{"compound": "cubic Ba2PbHfO6", "space_group": "Fm-3m, cubic", "system": "substitutional Ta on the Pb site, 1 in 4", "method": "SCAN", "remark": "doubtful: it includes the strain energy of another functional's geometry", "energy of substitution [eV]": -6.76}
{"compound": "Zn2SeTe", "space_group": "P-4m2", "system": "Sb substituting for Te, 1 in 8", "method": "PBE+D3", "remark": "doubtful: it includes the strain energy of another functional's geometry", "energy of substitution [eV]": 1.60}